Calculated properties

HSE predicts that the C_Si–H complex near the interface between SiO2 and the polar faces of 4H-SiC (0.8 Å into the 4H-SiC from interface 1, the Si face, (0001), of 4H-SiC against SiO2) (remark: one site in one model; the passivant doesn't stay bonded at the defect) has a net spin moment (charge state 0) of 1 μB and a largest Hirshfeld spin of one atom, on C (charge state 0) of 0.65 μB. HSE gives an O vacancy in the interfacial region of orthorhombic Hf0.5Zr0.5O2(100) on amorphous SiO2 (5.8 Å into the amorphous SiO2 from interface 2, at a site bonded to 2 Si) (remark: one site in one model) a net spin moment (charge state 0) of 0.00 μB and a shortest distance across the vacancy, Si-Si (charge state 0) of 2.33 Å. HSE gives a Si dangling bond (backed by two N and one O) near the interface of SiO2 on Si3N4 (0.7 Å into the amorphous Si3N4 from interface 2) (remark: one site in one model) a net spin moment (charge state 0) of 1 μB, a length of the Si atom's shortest bond, to O (charge state 0) of 1.639 Å, an intrinsic atomic orbital (IAO) charge of the Si atom (charge state 0) of 1.20 e and a largest Hirshfeld spin of one atom, on Si (charge state 0) of 0.62 μB. HSE gives free-standing 2H-MoS2 monolayer with Mo replacing one S atom and a neighbouring S atom missing from the same plane (remark: the spin is unsure; such sites, shapes and spins missed their lab check) a net spin moment (charge 0) of 2 μB. HSE gives N on O's site with added H near the interface of amorphous HfO2 on amorphous In3GaZn2O8 (6.4 Å into the amorphous In3GaZn2O8 from interface 1) (remark: one site in one model; the passivant doesn't stay bonded at the defect) a net spin moment (charge state +3) of 1 μB and a largest Hirshfeld spin of one atom, on N (charge state +3) of 0.58 μB. HSE gives Cl adatom on a freestanding h-BN monolayer (remark: such sites, shapes and spins missed their lab check) a net spin moment (charge -1) of 0.0 μB, a distance from the Cl atom to its nearest neighbour, B (charge -1) of 2.07 Å and a Bader charge of the Cl atom (charge -1) of -0.76 e. HSE gives a Ga vacancy near the interface of Al2O3 on GaN(0001) (6.1 Å into the GaN from interface 1, the Ga face, (0001), of GaN against Al2O3, at a site bonded to 4 N) (remark: one site in one model; the defect moves or rebonds away from this site) a net spin moment (charge state +2) of 1 μB, a shortest distance across the vacancy, N-N (charge state +2) of 1.42 Å and a largest Hirshfeld spin of one atom, on N (charge state +2) of 0.59 μB. HSE predicts that oxygen-vacancy–nitrogen complex near the interface of an amorphous Al2O3 film on amorphous InGaZnO4 (5.1 Å into the amorphous Al2O3 from interface 1) (remark: one site in one model) has a net spin moment (charge state +1) of 0.00 μB, a length of the N atom's shortest bond, to O (charge state +1) of 1.577 Å and an intrinsic atomic orbital (IAO) charge of the N atom (charge state +1) of -0.66 e. HSE gives an adatom of Mg on free-standing monolayer 2H-WSe2 (remark: such sites, shapes and spins missed their lab check) a net spin moment (charge +1) of 1 μB, a distance from the Mg atom to its nearest neighbour, Se (charge +1) of 2.75 Å, a height of the Mg atom above the sheet's outer atomic plane (charge +1) of 1.95 Å, a Bader charge of the Mg atom (charge +1) of 1.03 e, a net spin moment (charge 0) of 0.0 μB and a distance from the Mg atom to its nearest neighbour, Se (charge 0) of 3.58 Å. HSE predicts that hydrogen interstitial near the heterointerface of an amorphous Al2O3 film on amorphous InGa3Zn2O8 (4.0 Å into the amorphous InGa3Zn2O8 from interface 1, bonded to 1 O at charge +1, bonded to 1 Ga + 1 Zn at charge -1) (remark: one site in one model) has a net spin moment (charge state -1) of 0.00 μB, a length of the H atom's shortest bond, to Ga (charge state -1) of 1.695 Å and an intrinsic atomic orbital (IAO) charge of the H atom (charge state -1) of -0.33 e. HSE predicts that hydrogen interstitial near the heterointerface of an amorphous SiO2 film on amorphous InGaZnO4 (0.3 Å into the amorphous SiO2 from interface 2, bonded to 1 O at charge +1, bonded to 1 In + 1 Zn at charge -1) (remark: one site in one model; the H stays a proton, with its electrons on the stack's own atoms; a charge may be bound only by the small cell) has a net spin moment (charge state 0) of 1 μB, a length of the H atom's shortest bond, to O (charge state 0) of 0.977 Å, an intrinsic atomic orbital (IAO) charge of the H atom (charge state 0) of 0.36 e and a largest Hirshfeld spin of one atom, on In (charge state 0) of 0.30 μB.